{"compound": "Hf1 O4 Zr1", "space_group": "P-1", "system": "Cd-on-Hf substitution (Cd_Hf), alloy with an ordered atomic arrangement", "method": "r²SCAN", "remark": "this charge state isn't settled", "Bader charge of the Cd atom in charge state +1 [e]": 1.36}
{"compound": "Aurivillius-phase SrBi2Ta2O9", "space_group": "Cmc2_1", "system": "Cd-on-Sr substitution (Cd_Sr)", "method": "r²SCAN", "Bader charge of the Cd atom in charge state 0 [e]": 1.37}